An O atom (bonded to 1 Ga and 2 Zn; 3.07 Å from the defect) at an O vacancy holding two H (charge +2; as one H on metal and a hydroxyl; the missing O was bonded to 1 Ga and 3 Zn; nearest metals Ga at 1.8 Å, Zn at 2.1 Å, Zn at 2.3 Å, Zn at 2.8 Å and Zn at 3.3 Å) in amorphous indium gallium zinc oxide with an atomic ratio of In:Ga:Zn = 1:3:6 was studied in HSE06 on r2SCAN geometries (remark: such values missed their lab check; a learned potential made the glass; the structure isn't a minimum in HSE06), where its C_Q(¹⁷O) equals 4.33 MHz.
Within transition-state theory on rev-vdW-DF2//r2SCAN+rVV10, MoO2Cl2 adsorbed on a full inhibitor layer of butylphosphonic acid (bound by BuPO3H2 + OH* → PC4H10O3* + H2O; 3.3 per nm²), less one molecule per cell, on a-HfO2 (6.7 OH/nm²) (1.19 nm² supercell, gas pressure 10 Pa) (remark: not checked against measurements; one patch of a glass that a learned potential made; with estimated vibrations) is found to have a log10 of the equilibrium fractional coverage by the intact molecule at 400 °C, ignoring reactions of -8.3.
Within optB88-vdW//rev-vdW-DF2, Cu3Al (space group Pmmn) (remark: not checked against measurements) is found to have a Gibbs free energy of formation at 200 °C (harmonic approximation) of -0.181 eV per atom, a Gibbs free energy of formation at 300 °C (harmonic approximation) of -0.180 eV per atom and a Gibbs free energy of formation at 400 °C (harmonic approximation) of -0.180 eV per atom.
polar orthorhombic (Pca21) Hf0.5Zr0.5O2 with La on 3.12% of the cation sites, Al on 3.12% of the cation sites and compensating vacancies on 1.56% of the O sites (stress-free, one quasi-random Hf15Zr15LaAlO63 cell, uniform polarization reversal through the tetragonal structure) was studied in DFT (LDA) (remark: the same calculation in r2SCAN+rVV10 missed its lab check; the tetragonal structure is distorted; real films switch at far lower fields), where its Ec (intrinsic, max. path slope, forward) equals 20.1 MV/cm and its intrinsic Ec from the steepest slope of the path (backward) equals 9.1 MV/cm.
A defect pair of substitutional carbon on the oxygen site and substitutional carbon on the oxygen site in HfZrO4 (space group Pc) (polar orthorhombic phase, Hf and Zr in alternate (001) planes, charge -2, on the O site with 2 Hf at 2.12 to 2.24 Å and 2 Zr at 2.15 to 2.26 Å and the O site with 2 Zr at 2.03 to 2.16 Å and 1 Hf at 2.13 Å, atom: Hf with 5 O at 2.04 to 2.20 Å and 2 C at 2.15 to 2.24 Å, 2.1 Å from the defect) was studied in DFT-r2SCAN, where its QTAIM atomic charge of Hf in the ground state equals 2.43 e and its shift in the QTAIM atomic charge of Hf from its value in the defect-free crystal equals -0.23 e.
C on Ga's site in zinc-blende GaAs (space group F-43m) (neutral, 1 unpaired electron, 1e20 defects/cm³) was studied in r2SCAN + T-matrix and Boltzmann transport (remark: this method missed its lab check; leaves out scattering by the defect's spin or reorientation; the change in the bonds probably reaches beyond the atoms calculated), where its avg. phonon-defect scattering rate (ΔM only, f = 0.5 THz) equals 0.0073 ns⁻¹, its avg. phonon-defect scattering rate (ΔM only, f = 1 THz) equals 0.13 ns⁻¹, its avg. phonon-defect scattering rate (ΔM only, f = 1.5 THz) equals 0.79 ns⁻¹, its avg. phonon-defect scattering rate (ΔM only, f = 2 THz) equals 4.4 ns⁻¹, its avg. phonon-defect scattering rate (ΔM only, f = 3 THz) equals 35 ns⁻¹ and its avg. phonon-defect scattering rate (ΔM only, f = 4 THz) equals 10 ns⁻¹.
Within harmonic transition-state theory on RPBE//rev-vdW-DF2, the surface reaction *HF → *F + *H on the Rh(111) surface already carrying 13.9 fluorine atoms per nm² (supercell area of 1.01 nm²) (remark: an adsorbed atom has sunk below the surface; the products may have a lower form, or attract) is found to have a log10 of the backward rate constant in site⁻¹ s⁻¹ at 300 °C and unit coverages of 12.5.
Within r2SCAN on r2SCAN+rVV10 geometries, an S atom (bonded to H and C, and to Ti of the surface) of intact adsorbed EtSH on hydroxylated anatase TiO2(001), with 4.7 terminal OH per nm² (coverage 0.78 per nm²) (remark: the real surface's full reconstruction is left out) is found to have a Q_Bader of S (ground state) of -0.03 e, a Bader charge of S with the core hole (hole charge included) of -0.07 e and a core-hole-induced increase in the adsorbate's Bader electron count (overestimates CT) of 0.20.
Within DFT-r2SCAN, a defect pair of hydrogen in an interstitial position and substitutional carbon on the aluminum site in alpha-Al2O3 (charge state +2) is found to have a q_Bader(O) averaged over 2 atoms 3.1 Å from the defect center of -1.66 e, a net Bader charge of one oxygen atom located 3.2 Å from the centre of the defect of -1.67 e, a net Bader charge of one aluminum atom located 3.6 Å from the centre of the defect of 2.52 e, a net Bader charge of one oxygen atom located 4.1 Å from the centre of the defect of -1.67 e, a q_Bader(O) averaged over 2 atoms 4.2 Å from the defect center of -1.67 e and a net Bader charge of one aluminum atom located 4.6 Å from the centre of the defect of 2.50 e.
the reaction AlH(CH3)2Cl* + Rh(PF3)2* → Al(CH3)2Cl* + RhH(PF3)2* on Al/Rh-terminated RhAl(110) was studied in r2SCAN+rVV10//rev-vdW-DF2 (remark: the same calculation in rev-vdW-DF2 missed its lab check; a bond is so stretched that an adsorbate may be little more than its pieces; the barrier may be far too high, as the path may not begin at the reactant's lowest pose; only an estimate, as no saddle converged), where its reaction barrier referenced to the separately adsorbed reactants equals 1.42 eV.
the reaction Ti(CH3C(CH2)CH3)CpCl2* → TiCpCl2* + CH3C(CH2)CH3* on Al-terminated Al3Ti(110) was studied in harmonic transition-state theory on r2SCAN+rVV10//rev-vdW-DF2 (remark: the same calculation in rev-vdW-DF2 missed its lab check on barriers; may include the slab's own magnetism; the barrier may be far too high, as the path may not begin at the reactant's lowest pose), where its log10 of the backward rate constant in site⁻¹ s⁻¹ at 300 °C and unit coverages equals 0.5.
SiClF2* on the Si-terminated RhSi(011) surface (MnP structure type, axes b < a < c) was studied in optB88-vdW//rev-vdW-DF2 (remark: the same calculation in rev-vdW-DF2 missed its lab check; some starts fell apart, so it may be short-lived), where its ΔE_form (ref. HF(g), SiH4(g), HCl(g), H2(g)) equals -4.59 eV.
the Mg-for-Ti substitution complexed with V_O at a tetragonal PbTiO3 180° DW (wall plane (100)) (SrTiO3 epitaxial constraint on a and b, wall area per complex 65 Å², charge state 0, constituents at (0.5, 0.5, 0.5) and (0.5, 0.5, 0) in the nonpolar reference structure, wall forced to stay flat as it advances) was studied in r2SCAN on r2SCAN+rVV10 geometries (remark: not checked against measurements; the defect partly reverses its neighbours), where its energy barrier for the DW to step through the point defect, easy direction of motion equals 0.180 eV, its barrier to the wall stepping through the defect in the less favourable direction equals 0.187 eV, its overall activation energy for the domain wall to cross the defect, easier direction equals 0.443 eV and its maximum cumulative energy rise as the domain wall passes the defect, harder direction equals 0.639 eV.
An ordered monolayer of the phosphonic acid C18H39O3P (R-PO(OH)2 → RPO3H* + ½ H2, R = octadecyl) on clean Cu(111) (1-molecule cell, 4.55 molecules/nm²) was studied in rev-vdW-DF2 (remark: this kind of calculation missed its lab check; such changes were mostly too negative), where its coating-induced work function change equals -1.01 eV.
the transition state for the gas-phase silylation reaction Ni(CH2CHCH2)2 + Si2H6 → Ni(CH2CHCH2)(SiH3) + SiH3CH2CHCH2 (singlet pathway) was studied in ωB97X-D3(BJ), where its abs(ν_imag) equals 161 cm^-1, its Ni–Si distance for the extra bond between the two reactants equals 2.36 Å, its Mayer bond index of the additional Ni–Si bond joining the two reactants equals 0.45, its C–Si distance for the extra bond between the two reactants equals 2.54 Å, its Mayer bond index of the additional C–Si bond joining the two reactants equals 0.32 and its net Hirshfeld charge on the first reactant moiety equals 0.11 e.
Within rev-vdW-DF2//r2SCAN+rVV10, the reaction [C5H4N]* + Hf(MeCp)2Me(OMe) → Me* + [C5H4N]Hf(MeCp)2(OMe)* (Hf(MeCp)2Me(OMe) = methoxo(methyl)bis(methylcyclopentadienyl)hafnium) at a full inhibitor layer of pyridine (bound by pyridine → C5H4N* + ½ H2; 4.7 per nm²), less one molecule per cell, on bare W(110) (1.48 nm² cell) (remark: not checked against measurements) is found to have a reaction energy before product desorption, relative to the separated reactants of -0.13 eV.
the gas-phase reaction CoCp(CO)(OH2) → CoCp(CO) + H2O was studied in ωB97M-V//PBE0-D3(BJ) (remark: this method missed its lab check; a ground state's spin is unsure), where its BDE at 298 K equals 29.3 kJ/mol, its ΔG (298 K, 1 bar) equals -5 kJ/mol, its ΔG (500 K, 1 bar) equals -29 kJ/mol and its ΔG (700 K, 1 bar) equals -52 kJ/mol.
SiCl on the Co/Si-terminated (110) surface of CoSi2 was studied in rev-vdW-DF2 (remark: this method missed its lab check), where its reaction energy to form it from the gases SiH4, HCl and H2 equals -1.75 eV.
An In atom (bonded to 5 O at 2.09 to 2.12 Å) in low-density non-crystalline InGaZnO4 (mass density 4.75 g/cm³) (melt-quench model no. 8, without defects) was studied in r2SCAN with semicore states (remark: such values missed their lab check, which had only other elements; a learned potential made the glass), where its ¹¹⁵In NMR quadrupolar coupling parameter C_Q equals 266 MHz.
Substitutional sulfur on the oxygen site in periclase (MgO) (spin state with total moment 0 μB for defect charge +2 and 1 μB for defect charge +1) was studied in DFT-HSE06, where its E(+/2+) - E_VBM equals 0.46 eV and its E_CBM - E(+/2+) equals 6.08 eV.
One HCl molecule in hydrogenated amorphous SiC with 42 atomic percent hydrogen (simulated as Si40C44H60) (at rest in the deepest energy well of a single cell, centered 2.44 Å from the closest atom of the undisturbed matrix, with a closest H–H contact of 1.39 Å) was studied in r2SCAN+rVV10 (remark: the glass is a bond-switching model; for the intact gas, which may also react with the glass), where its Bader charge q_mol of the molecule equals -0.06 e, its intramolecular bond distance equals 1.312 Å, its maximum atomic displacement of the glass equals 0.12 Å and its glass-network distortion energy ΔE_dist equals 0.04 eV.
Within r2SCAN-D4/SMD//B3LYP-D4 with no outer waters, the ligand exchange [Hg(H2O)6]²⁺ + C6H4N3⁻ ⇄ [Hg(C6H5N3)(OH)(H2O)2]⁺ + 3 H2O in aqueous medium (ligand, in any protonation state: benzotriazole) (remark: the same calculation in ωB97M-V/SMD missed its lab check; the method's mean absolute error on like measurements is 8.8 log units) is found to have a lg K for complex formation at 25 °C of 18.7.
InMe3 adsorbed on Si(111), with one H on each top Si atom (molecular adsorption, coverage 0.87 nm⁻²) was studied in RPA+rSE@PBEsol//r2SCAN+rVV10 (remark: not checked against measurements), where its Ead (negative values indicate attraction to the surface) equals -0.40 eV.
Within r2SCAN-D4//ωB97X-D3(BJ), the reaction HfH2F2(g) + e⁻ → HfH2F⁻(g) + F(g) (remark: not checked against measurements) is found to have a minimum energy thermochemically required for the reaction at 0 K of 6.63 eV.
Hydrogen trapped by the carbon vacancy in Ti2CN (space group I41/amd) was studied in r2SCAN+rVV10 on rescaled r2SCAN geometries (remark: not checked against measurements; the lone vacancy reconstructs, with one N atom moved from its own site to a site of C), where its log10 of the vacancy-to-host-atom ratio at which half of the hydrogen is trapped at 100 °C equals -31.6, its log10 of the vacancy-to-host-atom ratio at which half of the hydrogen is trapped at 400 °C equals -17.5 and its log10 of the vacancy-to-host-atom ratio at which half of the hydrogen is trapped at 800 °C equals -11.1.
Platinum in an interstitial position in 4H-SiC (spin state with total moment 0 μB for defect charge 0 and 1 μB for defect charge -1) was studied in HISS (remark: such values missed their lab check), where its vertical photoionization energy for electron emission from charge state -1 equals 1.36 eV and its photon energy of vertical emission on hole capture at charge -1, if radiative equals 2.32 eV.
A substitutional silver atom in diamond-cubic Ge (space group Fd-3m) was studied in DD-RSH-CAM, where its nearest-neighbor Ag-Ge distance (charge state +1) equals 2.47 Å, its off-center displacement of Ag (charge state +1) equals 0.07 Å, its nearest-neighbor Ag-Ge distance (charge state 0) equals 2.45 Å, its off-center displacement of Ag (charge state 0) equals 0.04 Å, its nearest-neighbor Ag-Ge distance (charge state -1) equals 2.42 Å and its off-center displacement of Ag (charge state -1) equals 0.05 Å.
wurtzite AlN co-doped with Li (8.33% of cation sites) and Si (16.7% of cation sites) (zero pressure, one Al36Si8Li4N48 SQS) was studied in DFT-HSE06, where its open-circuit longitudinal sound velocity along the c axis equals 11.00 km/s.
Within DFT-r2SCAN, B2 ScPd (at the r2SCAN equilibrium geometry) is found to have a Sharvin conductance per unit area through the (001) plane of 0.845 ×10¹⁵ S/m², a Sharvin conductance per unit area through the (110) plane of 0.961 ×10¹⁵ S/m² and a Sharvin conductance per unit area through the (111) plane of 1.02 ×10¹⁵ S/m².
gaseous YBr (name: yttrium monobromide) was studied in B2GP-PLYP-D3(BJ)//ωB97X-D3(BJ) (remark: not checked against measurements), where its IE_v equals 6.49 eV, its ionization energy (adiabatic) equals 6.47 eV, its adiabatic electron affinity (AEA) equals 0.57 eV and its vertical detachment energy (VDE) of the anion equals 0.65 eV.
a-In-Ga-Zn-O (In:Ga:Zn = 2:1:3) containing an H_i defect (charge -1, as a hydroxyl whose O is bonded to Zn at 2.23 Å, Zn at 2.28 Å, In at 2.35 Å, In at 2.44 Å, with the next O 2.93 Å from H) was studied in DFT-r2SCAN (remark: a learned potential made the glass; this method's wavenumbers just missed their lab check), where its harmonic O-H stretching frequency equals 3574 cm^-1, its R_O-H equals 0.974 Å and its Bader charge on H equals 0.53 e.
Within DFT-r2SCAN, bromine in an interstitial position in Ru (space group P63/mmc) (HBr and H2 partial pressures of 1 bar each, compound formation neglected) (remark: not checked against measurements; the small cell strains the interstitial, raising its energy) is found to have a log10 of the bromine solubility (atoms per host atom) at 100 °C of -141.5, a log10 of the bromine solubility (atoms per host atom) at 400 °C of -81.0 and a log10 of the bromine solubility (atoms per host atom) at 800 °C of -52.8.